DFT results

Calculations on the gas-phase dissociative ionization e⁻ + GaMeF2 → GaMeF + F⁺ + 2 e⁻ with CCSD(T)//ωB97X-D3(BJ) (remark: not checked against measurements) yield a 0 K thermochemical threshold energy of 22.91 eV.
Calculations on CCN(ads) → C2(ads) + N(ads) on Al-terminated Al₃Ta(110) with optB88-vdW//rev-vdW-DF2 (remark: the same calculation in rev-vdW-DF2 missed its lab check) yield a transition-state energy relative to the adsorbed reactant of 1.41 eV.